Calculated properties

compound  space group  case  method  remark  result
Ag₃InGa₂Se₆  #82  phosphorus interstitial  the study of a defect in DD-RSH-CAM (with r²SCAN+rVV10's lattice and size correction)  -  defect's donor level by DD-RSH-CAM, below the conduction-band bottom 0.97 eV; defect's acceptor level by DD-RSH-CAM, above the valence-band top 1.06 eV; defect's deepest level by DD-RSH-CAM, from the nearer band edge 0.79 eV
beta-InSe  P63/mmc  Na on In's site  the study of a defect in DD-RSH-CAM (with r²SCAN+rVV10's lattice and size correction)  -  defect's donor level by DD-RSH-CAM, below the conduction-band bottom 1.06 eV; defect's acceptor level by DD-RSH-CAM, above the valence-band top 1.24 eV; defect's deepest level by DD-RSH-CAM, from the nearer band edge 0.49 eV
zinc blende GaAs  -  sodium interstitial  a hydrogen-like model (on r²SCAN's band mass)  a hydrogen-like estimate  defect's donor level by DD-RSH-CAM, below the conduction-band bottom 0.01 eV; defect's deepest level by DD-RSH-CAM, from the nearer band edge 0.01 eV
Sc₁₁Nb₃O₂₄  #1  zirconium at the niobium position  the study of a defect in DD-RSH-CAM (with r²SCAN's lattice and size correction)  -  defect's donor level by DD-RSH-CAM, below the conduction-band bottom 4.34 eV; defect's acceptor level by DD-RSH-CAM, above the valence-band top 1.64 eV; defect's deepest level by DD-RSH-CAM, from the nearer band edge 1.64 eV
BaIn₂O₄  #14  carbon interstitial  the study of a defect in DD-RSH-CAM (with r²SCAN's lattice and size correction)  -  defect's donor level by DD-RSH-CAM, below the conduction-band bottom 0.12 eV; defect's acceptor level by DD-RSH-CAM, above the valence-band top 3.79 eV; defect's deepest level by DD-RSH-CAM, from the nearer band edge 0.77 eV
α-ZnP₂  -  carbon interstitial  the study of a defect in DD-RSH-CAM (with r²SCAN's lattice and size correction)  -  defect's donor level by DD-RSH-CAM, below the conduction-band bottom 1.38 eV; defect's acceptor level by DD-RSH-CAM, above the valence-band top 1.81 eV; defect's deepest level by DD-RSH-CAM, from the nearer band edge 0.80 eV
ordered ZnSe₀.₇₅S₀.₂₅  #160  fluorine interstitial  the study of a defect in DD-RSH-CAM (in r²SCAN's lattice)  -  defect's donor level by DD-RSH-CAM, below the conduction-band bottom 2.55 eV; defect's acceptor level by DD-RSH-CAM, above the valence-band top 0.56 eV; defect's deepest level by DD-RSH-CAM, from the nearer band edge 0.56 eV
Ba₂CaBi₂  #36  bismuth interstitial  the study of a defect in DD-RSH-CAM (with r²SCAN+rVV10's lattice and size correction)  -  defect's donor level by DD-RSH-CAM, below the conduction-band bottom 0.68 eV; defect's acceptor level by DD-RSH-CAM, above the valence-band top 0.79 eV; defect's deepest level by DD-RSH-CAM, from the nearer band edge 0.68 eV
β-Zn₂V₂O₇  -  germanium at the vanadium position  the study of a defect in DD-RSH-CAM (in r²SCAN's lattice)  -  defect's donor level by DD-RSH-CAM, below the conduction-band bottom 3.17 eV; defect's acceptor level by DD-RSH-CAM, above the valence-band top 2.04 eV; defect's deepest level by DD-RSH-CAM, from the nearer band edge 2.04 eV
AgInS₂  #33  copper interstitial  a hydrogen-like model (on r²SCAN's band mass)  a hydrogen-like estimate  defect's donor level by DD-RSH-CAM, below the conduction-band bottom 0.02 eV; defect's deepest level by DD-RSH-CAM, from the nearer band edge 0.02 eV
B₄C  #8  hydrogen interstitial  the study of a defect in DD-RSH-CAM (with r²SCAN's lattice and size correction)  -  defect's donor level by DD-RSH-CAM, below the conduction-band bottom 1.61 eV
SnBrCl  #62  carbon interstitial  the study of a defect in DD-RSH-CAM (with r²SCAN+rVV10's lattice and size correction)  -  defect's donor level by DD-RSH-CAM, below the conduction-band bottom 2.21 eV; defect's acceptor level by DD-RSH-CAM, above the valence-band top 1.98 eV; defect's deepest level by DD-RSH-CAM, from the nearer band edge 1.95 eV
alacranite (As₈S₉)  #13  beryllium interstitial  the study of a defect in DD-RSH-CAM (with r²SCAN+rVV10's lattice and size correction)  -  defect's donor level by DD-RSH-CAM, below the conduction-band bottom 1.76 eV; defect's deepest level by DD-RSH-CAM, from the nearer band edge 1.18 eV
ordered Hf₀.₅Zr₀.₅O₂  #115  yttrium at the zirconium position  the study of a defect in DD-RSH-CAM (with r²SCAN's lattice and size correction)  -  defect's donor level by DD-RSH-CAM, below the conduction-band bottom 5.05 eV; defect's acceptor level by DD-RSH-CAM, above the valence-band top 1.93 eV; defect's deepest level by DD-RSH-CAM, from the nearer band edge 1.93 eV
HgCd₂Se₃  #9  selenium on the mercury site  the study of a defect in DD-RSH-CAM (with r²SCAN+rVV10's lattice and size correction)  -  defect's donor level by DD-RSH-CAM, below the conduction-band bottom 0.74 eV; defect's deepest level by DD-RSH-CAM, from the nearer band edge 0.53 eV
zinc blende InP  -  nitrogen interstitial  the study of a defect in DD-RSH-CAM (with r²SCAN+rVV10's lattice and size correction)  -  defect's donor level by DD-RSH-CAM, below the conduction-band bottom 0.70 eV; defect's deepest level by DD-RSH-CAM, from the nearer band edge 0.70 eV
Tl₂GeTeO₆  #146  cadmium interstitial  the study of a defect in DD-RSH-CAM (with r²SCAN+rVV10's lattice and size correction)  -  defect's donor level by DD-RSH-CAM, below the conduction-band bottom 2.48 eV; defect's deepest level by DD-RSH-CAM, from the nearer band edge 1.49 eV
Mg₅ZnO₆  #12  calcium at the magnesium position  the study of a defect in DD-RSH-CAM (on r²SCAN's structures)  -  defect's donor level by DD-RSH-CAM, below the conduction-band bottom 6.87 eV; defect's deepest level by DD-RSH-CAM, from the nearer band edge 0.56 eV
tetragonal CdP₂  -  aluminum interstitial  the study of a defect in DD-RSH-CAM (with r²SCAN's lattice and size correction)  -  defect's donor level by DD-RSH-CAM, below the conduction-band bottom 0.61 eV; defect's acceptor level by DD-RSH-CAM, above the valence-band top 1.58 eV; defect's deepest level by DD-RSH-CAM, from the nearer band edge 0.61 eV
AgGa2AsSe2  I-4m2  Se on Ga's site  the study of a defect in DD-RSH-CAM (with r²SCAN+rVV10's lattice and size correction)  -  defect's donor level by DD-RSH-CAM, below the conduction-band bottom 0.59 eV; defect's acceptor level by DD-RSH-CAM, above the valence-band top 0.56 eV; defect's deepest level by DD-RSH-CAM, from the nearer band edge 0.56 eV
InGa7Sb8  F-43m  interstitial Ga  a hydrogen-like model (on r²SCAN+rVV10's band mass)  a hydrogen-like estimate  defect's donor level by DD-RSH-CAM, below the conduction-band bottom 0.00 eV; defect's deepest level by DD-RSH-CAM, from the nearer band edge 0.00 eV
ordered BeGe₀.₅Si₀.₅N₂  #82  indium at the germanium position  the study of a defect in DD-RSH-CAM (with r²SCAN's lattice and size correction)  -  defect's donor level by DD-RSH-CAM, below the conduction-band bottom 4.85 eV; defect's acceptor level by DD-RSH-CAM, above the valence-band top 1.23 eV; defect's deepest level by DD-RSH-CAM, from the nearer band edge 1.23 eV
Ca4Bi2O  I4/mmm  interstitial Be  the study of a defect in DD-RSH-CAM (with r²SCAN+rVV10's lattice and size correction)  -  defect's donor level by DD-RSH-CAM, below the conduction-band bottom 0.27 eV; defect's deepest level by DD-RSH-CAM, from the nearer band edge 0.27 eV
realgar (As4S4)  P21/c  interstitial Br  the study of a defect in DD-RSH-CAM (with r²SCAN+rVV10's lattice and size correction)  -  defect's donor level by DD-RSH-CAM, below the conduction-band bottom 1.95 eV; defect's acceptor level by DD-RSH-CAM, above the valence-band top 1.12 eV; defect's deepest level by DD-RSH-CAM, from the nearer band edge 1.12 eV